Task: estimate the r2SCAN+rVV10 result for Au substituting for Co in Nb2Fe3Co (space group R-3m) (1 in 4).
Answer: density of states within about 0.4 eV of the Fermi level 1.062 states/eV per atom, spin polarisation near the Fermi level 8.90 %, net spin moment of the cell 34.95 μB and largest spin moment on one atom 2.626 μB

Q: What does DFT-PBEsol give for a neutral Ir-on-Ni antisite in RuIr6Ni (space group P4/mmm) (32-atom cell)?
A: The density of states within about 0.4 eV of the Fermi level is 0.976 states/eV per atom.

Q: What does AM05 give for Ca2RuPt3Si4 (space group P-4m2)?
A: The density of states within about 0.4 eV of the Fermi level is 0.383 states/eV per atom.

Q: What does DFT (LDA) give for a substitutional Sn impurity at the Ga site (Sn_{Ga}) in Sc6InGa (space group P4/mmm) (1 out of 4)?
A: The density of states within about 0.4 eV of the Fermi level is 1.427 states/eV per atom.

Task: estimate the hybrid DFT (HSE06) result for Ba4SrGaAl5 (space group P-6m2).
Answer: density of states within about 0.4 eV of the Fermi level 0.550 states/eV per atom

Task: estimate the hybrid DFT (HSE06) result for a substitutional Mg impurity at the Al site (Mg_{Al}) in B20 PtAl (12.5% Mg substitution).
Answer: density of states within about 0.4 eV of the Fermi level 0.285 states/eV per atom

Q: What does BEEF-vdW give for neutral La on the Ag site (La_{Ag}) (16-fold site) in LaAg5 (space group F-43m) (24-atom supercell)?
A: The density of states within about 0.4 eV of the Fermi level is 0.612 states/eV per atom.

Q: What does DFT-PBEsol give for La2Ag4InGa3 (space group P-4m2)?
A: The density of states within about 0.4 eV of the Fermi level is 0.592 states/eV per atom.

Task: estimate the DFT-PBEsol result for a substitutional Ru impurity at the Fe site (Ru_{Fe}) (next to 4 Fe and 8 Ni) in Fe5Ni4 (space group I4/mmm) (1 out of 15).
Answer: density of states within about 0.4 eV of the Fermi level 1.114 states/eV per atom, spin polarisation near the Fermi level -28.64 %, net spin moment of the cell 43.62 μB and largest spin moment on one atom 2.631 μB

Q: What does DFT-PBEsol give for neutral Co on the Ga site (Co_{Ga}) in SrCo2Ga2 (space group I4/mmm) (25-atom supercell)?
A: The density of states within about 0.4 eV of the Fermi level is 0.784 states/eV per atom, the spin polarisation near the Fermi level is -20.45 %, the net spin moment of the cell is 3.618 μB and the largest spin moment on one atom is 1.556 μB.

Task: estimate the DFT (LDA) result for Ti3MnRh2 (space group P4/mmm).
Answer: density of states within about 0.4 eV of the Fermi level 0.814 states/eV per atom

Q: What does hybrid DFT (HSE06) give for Mo3IrPt2 (space group P2/m)?
A: The density of states within about 0.4 eV of the Fermi level is 0.421 states/eV per atom.